| formula | symmetry | case | method | remark | result |
|---|---|---|---|---|---|
| 3C-SiC | F-43m | B on Si's site next to C on Si's site, 3C polytype, charge 0, spin 1/2, about Cs symmetry, nucleus: C with 1 B at 1.64 Å and 3 Si at 1.90 to 1.91 Å, 3.18 Å from the atom with the most spin, mean of 2 alike | HSE06 | - | ¹³C isotropic hyperfine parameter a<sub>iso</sub> 8.83 MHz; ¹³C anisotropic hyperfine parameter b (A∥ = a + 2b) 2.92 MHz; net unpaired spin inside the atomic Voronoi polyhedron 0.025 electrons; s-projected spin magnetization within the atom's PAW sphere 0.002 electrons; p-projected spin magnetization within the atom's PAW sphere 0.014 electrons |
| a 6-atom Ag cluster on Mo(110), with half a layer of O in threefold hollows (2×1) | - | unreacted with the surface | RPBE | the same calculation in r2SCAN+rVV10 missed its lab check; a larger cell may hold a lower, longer shape; the flat form isn't level | energy of the heaped or upright form relative to the flat-lying form -0.25 eV |
| (2×1)-reconstructed Si(100) surface with one H per dimer atom, of which 1.7 per nm² are then replaced with Cl | - | recoil ejection of SiCl from the surface, center-of-mass impulse on SiCl along the outward normal, with its Si atom 1.95 Å below the highest atom and 3 Si-Si bonds to the substrate, cell area 1.18 nm², T = 0 K | r2SCAN | on a coarse k-mesh that may miss the band edges | computed pre-recoil slab bandgap 1.67 eV |
| am-HfO<sub>2</sub> with a surface F concentration of 6.7 at./nm² | - | surface Hf atom (bonded to 3 O, 3 F and H, and to C and Zn of the adsorbate; 2.6 Å below the adsorbate-free surface's top heavy atom) beside intact adsorbed ZnEt2, adsorbed at an areal density of 0.84/nm² | r2SCAN+rVV10 | one small patch, and a learned potential made the glass; the surface is metastable, as it has a lower form; a bond of the surface opens | min. Hf-O bond distance 1.97 Å; longest Hf-O bond distance 2.04 Å; min. Hf-F bond distance 2.18 Å; longest Hf-F bond distance 2.27 Å; r(Hf-H) 2.28 Å; hafnium–carbon bond distance to the adsorbate 2.59 Å |
| AlN | P63mc | ordered alloy with Be on 1 of 8 Al sites, wurtzite structure, neutral Al7BeN8 cell of symmetry P3m1, in tension along [0001], other stresses relaxed | r2SCAN | the cell distorts with no load, and only one orientation of that was followed | maximum Al–N bond length at peak stress (bonds as defined in the unstrained crystal) 2.23 Å; maximum Be–N bond length at peak stress (bonds as defined in the unstrained crystal) 1.74 Å |
| acid hydrolysis of the Si–Ge bond in the SiGe cluster model SiH<sub>3</sub>-GeH<sub>3</sub> by aqueous H<sub>3</sub>O⁺ | - | direct mechanism with no adduct intermediate, 3 additional explicit waters, etchant concentration 1 mol/L | PBE0-D3(BJ)/SMD//B3LYP-D4 | this method missed its lab check; probably too high, as the hydronium must stay beside the bond; ωB97M-V's barriers for Ge and SiGe are far above those from measured etch rates | free energy of activation ΔG<sub>act</sub> (25 °C, max. rise from reactants or any prior minimum) 155.6 kJ mol⁻¹; lg(k/s⁻¹) per bond from Eyring theory at 25 °C and c(etchant) = 1 mol/L -14.5 |
| amorphous InGaZnO_x (In/Ga/Zn molar ratio 2/1/2) | - | In atom (bonded to 5 O; 3.99 Å from the defect) at an O vacancy (charge +2; the missing O was bonded to 1 In and 3 Zn; nearest metals Zn at 1.9 Å, Zn at 2.4 Å, Zn at 2.4 Å, In at 2.6 Å and Zn at 3.1 Å) | r2SCAN | not checked against measurements; a learned potential made the glass; without the cell's charged background, about 0.2 eV higher per unit of positive charge; with the core hole its sign may differ | initial-state In 1s core-level shift (CLS) from the mean In binding energy in the defect-free film 0.72 eV; initial-state indium 1s core-electron binding energy minus that of the same atom without the defect 0.19 eV |
| [Ag(C<sub>10</sub>H<sub>12</sub>N<sub>2</sub>O<sub>8</sub>)(H<sub>2</sub>O)]³⁻ in aqueous solution | - | roughly trigonal bipyramidal, singlet, ligand bound by 2 amine N and 2 carboxyl O; ligand, in any protonation state: ethylenediaminetetraacetate | B3LYP-D4/C-PCM with no outer waters | - | shortest bond length from Ag to the ligand's amine N 2.407 Å; longest bond length from Ag to the ligand's amine N 2.599 Å; d<sub>min</sub>(Ag–O_carboxyl) 2.471 Å; longest Ag–O(carboxyl) bond length 2.562 Å; Ag–OH₂ distance 2.425 Å |
| amorphous SiO<sub>2</sub> with a surface concentration of 1.4 free –OH sites/nm² | - | etch step (*O)2SiF2 + HF(g) + HF(g) → (*O)SiF3 + *OH + HF(g) (HF breaking the Si-O back bond, with a second HF as the proton's relay; once the site has reacted with 1 HF), site: Si, initial bonds: F 1.58 Å, F 1.58 Å, O 1.59 Å, O 1.61 Å, bond broken: 1.59 Å, cell area: 1.45 nm² | r2SCAN+rVV10 | not checked against measurements; one patch of a glass that a learned potential made; one site of one small amorphous model; the surface is metastable, as it has a lower form | co-adsorption energy of the two reactant molecules (negative if bound) -1.04 eV |
| wurtzite Al<sub>0.67</sub>Sc<sub>0.33</sub>N(0001) film sandwiched between Ti-terminated TiN(111) electrodes under short-circuit conditions | - | 8 cation planes thick, ordered alloy with zigzag chains of the rarer cation, rock-salt TiN strained to fit the film, single domain, with Mg in place of all the outermost cations at its top interface, polarized toward the top interface, at the interface that the polarization points toward | r2SCAN+rVV10 | not checked against measurements; the electrode is strained by up to 5.6%; an interface reacted; the film reconstructed here | 2D density of N(film)···Ti(electrode) close contacts 32.6 per nm²; min. contact length (film N to electrode Ti) 1.95 Å; avg. contact length, film N to electrode Ti 2.00 Å; 2D density of Mg(film)···Ti(electrode) close contacts 32.6 per nm²; min. contact length (film Mg to electrode Ti) 2.92 Å; avg. contact length, film Mg to electrode Ti 3.04 Å |
| uncovered In<sub>0.5</sub>Ga<sub>0.5</sub>As(110) substrate | - | recoil ejection of In from the surface, In recoil perpendicular to and away from the surface, site 0.71 Å below the outermost atom, 3 In–As surface bonds, cell area 1.46 nm², 0 K | r2SCAN molecular dynamics | not checked against measurements; from the kinematics of one elastic head-on hit from behind, so not a sputtering threshold | lowest helium-ion bombardment energy capable of producing the threshold recoil 44.8 eV; lowest neon-ion bombardment energy capable of producing the threshold recoil 11.5 eV; lowest argon-ion bombardment energy capable of producing the threshold recoil 7.62 eV; lowest krypton-ion bombardment energy capable of producing the threshold recoil 5.98 eV; lowest xenon-ion bombardment energy capable of producing the threshold recoil 5.86 eV; minimum electron kinetic energy needed to reach the recoil threshold 246 keV |
| dimerized Ge(100)-(2×1) with one terminal Ge-H bond per dimer atom | - | etch step (*Ge)2(*GeH)Ge• + C2F6(g) → (*Ge)2(*GeH)GeF + CF3(CF2)(g) (the dangling bond taking F from C2F6), simulation box with 1.28 nm² in-plane area | transition-state theory on RPBE//r2SCAN+rVV10 | r2SCAN+rVV10 missed its lab check on barriers; semilocal DFT tends to lower or remove radicals' barriers | log10 of the forward rate per vacant site (s⁻¹) from the gas at a reactant partial pressure of 1 Torr and 25 °C -18.6; log10 of the forward rate per vacant site (s⁻¹) from the gas at a reactant partial pressure of 1 Torr and 250 °C -9.5; log10 of the forward rate per vacant site (s⁻¹) from the gas at a reactant partial pressure of 1 Torr and 600 °C -4.4 |
| H-covered Si(001)-2×1 with rebonded SB steps | - | reaction H* + H* → H2(g) (recombinative desorption) at the two atoms of the upper terrace's last dimer (Si-H and Ge-H), 4.73 nm² cell | RPBE//r2SCAN+rVV10 | r2SCAN+rVV10 missed its lab check on barriers | activation energy barrier (E<sub>a</sub>) 2.01 eV; backward barrier from the adsorbed products 0.63 eV |
| amorphous InGaZnO_x (In/Ga/Zn molar ratio 1/2/1) | - | Ga atom (bonded to 4 O; 3.40 Å from the defect) (the lower in coupling of 2 such) at an O vacancy (charge +2; the missing O was bonded to 1 In, 1 Ga and 1 Zn; nearest metals Ga at 1.9 Å, Zn at 2.1 Å, In at 3.0 Å, In at 3.1 Å and In at 3.4 Å) | r2SCAN | such values missed their lab check; a learned potential made the glass; the structure isn't a minimum in HSE06; includes a lasting rearrangement of the glass | ⁷¹Ga quadrupolar coupling constant C_Q -9.7 MHz; EFG asymmetry parameter η 0.46 |
| Al/Al(111), single adatom at a B-type step with alternating Al and W edge atoms | - | - | transition-state theory on RPBE with r2SCAN+rVV10's prefactor | the same calculation in r2SCAN+rVV10 missed its lab check on barriers; the added element's arrangement is assumed | rate constant k(25 °C) per path for hops along the step's lower edge 0.0027 s⁻¹; rate constant k(100 °C) per path for hops along the step's lower edge 3.0 s⁻¹; rate constant k(250 °C) per path for hops along the step's lower edge 9100 s⁻¹; rate constant k(400 °C) per path for hops along the step's lower edge 780000 s⁻¹ |
| otherwise adsorbate-free Al<sub>0.25</sub>Ga<sub>0.75</sub>N(10-10) surface | - | reaction Mg(C5H5)2(g) + NH2* → NH(MgC5H5)* + C5H6(g) (exchange with a surface group; the two bonds swap partners) at a surface Ga atom, N-H at a neighbouring site, 1.29 nm² periodic surface cell | RPBE//r2SCAN+rVV10 | not checked against measurements; a higher saddle may lie on the way; crowded by its periodic images; one random arrangement of the alloy; the saddle covers only a later part of the step; the saddle covers only part of the step | backward barrier from the adsorbed products 0.87 eV |
| gaseous RhI4 | - | name: rhodium tetraiodide | G0W0@ωB97X-D3(BJ)//ωB97X-D3(BJ) | not checked against measurements | binding energy of occupied level 13, counted from the highest, with levels of like energy grouped 10.8 eV; binding energy of occupied level 14, counted from the highest, with levels of like energy grouped 11.1 eV; binding energy of occupied level 15, counted from the highest, with levels of like energy grouped 11.8 eV; binding energy of occupied level 16, counted from the highest, with levels of like energy grouped 12.1 eV; binding energy of occupied level 17, counted from the highest, with levels of like energy grouped 12.2 eV; binding energy of occupied level 18, counted from the highest, with levels of like energy grouped 12.3 eV |
| reaction Al(N(CH3)2)I2* → Al(N(CH3)2)I* + I* on Al-terminated D023-ZrAl3(110) | - | - | RPBE//rev-vdW-DF2 | this method puts whole depositions too far uphill | ΔE<sub>rxn</sub> (species adsorbed separately) -0.41 eV |
| m-HfO<sub>2</sub> (space group P21/c) with substitutional La at 3.12% of cation sites and H at 1.56% of anion sites | - | unstressed, disorder represented by a single Hf<sub>31</sub>LaO<sub>63</sub>H quasirandom cell | HSE06 | not checked against measurements | average high-frequency dielectric constant ε<sub>∞</sub> 4.27 |
| amorphous In-Zn-O with In:Zn = 1:2 | - | O atom (bonded to 5 Zn; 2.78 Å from the defect) at an O vacancy (charge 0; the missing O was bonded to 4 Zn; nearest metals Zn at 1.4 Å, Zn at 1.6 Å, Zn at 1.7 Å, Zn at 2.3 Å and Zn at 3.1 Å) | r2SCAN | such values missed their lab check; a learned potential made the glass | NQCC C_Q for ¹⁷O -1.53 MHz; EFG asymmetry parameter η 0.60 |
| amorphous In-Zn-O with In:Zn = 1:3 | - | In atom (bonded to 5 O; 2.95 Å from the defect) at an O vacancy (charge +2; the missing O was bonded to 2 In and 2 Zn; nearest metals Zn at 2.1 Å, Zn at 2.5 Å, In at 2.5 Å, Zn at 2.9 Å and In at 2.9 Å) | LAK on r2SCAN geometries | such values missed their lab check, which had only other elements; a learned potential made the glass; includes a lasting rearrangement of the glass; the sign means little, as η is near 1 | ¹¹⁵In quadrupolar coupling constant C_Q 261 MHz |
| Ga-N bond breaking by HF<sub>2</sub>⁻(aq) in GaN modeled as a Ga(OH)<sub>2</sub>(H<sub>2</sub>O)-NHGa(OH)<sub>2</sub>(H<sub>2</sub>O) cluster | - | pathway with the entering group first bound to the metal, at 1 M etchant with 3 more explicit waters | LC-ωPBE-D3(BJ)/SMD//B3LYP-D4 | this method missed its lab check; includes the metal's uptake of water; the metal may hold too few waters; forms with a further bridge, which can be much lower, were left out | ΔG of the product complex vs. separated reactants (25 °C) -42.6 kJ mol⁻¹ |
| LaCl<sub>3</sub> (10-10) | - | reaction La* + Cl* + HCOOH(g) → La(HCOO)* + HCl(g) at a top La atom (originally bonded to 8 Cl), periodic surface cell, 1.96 nm² in area | HSE06-D3(BJ)//r2SCAN+rVV10 | not checked against measurements | reaction energy for uptake of the ligand -0.28 eV |
| (001) slab of Hf<sub>0.5</sub>Zr<sub>0.5</sub>O<sub>2</sub> in the polar orthorhombic Pca2_1 phase between the LaO faces of shorted LaNiO<sub>3</sub>(001) electrodes | - | 8 cation planes thick, ordered alloy, cubic perovskite LaNiO3 strained to fit the film, abrupt single-domain model, polarization counted from cubic fluorite | PBEsol on r2SCAN+rVV10 geometries | not checked against measurements; the electrode is strained by up to 6.2%; an electrode reconstructed | out-of-plane electric field in the film (negative when opposite to the polarization) -2.0 MV/cm |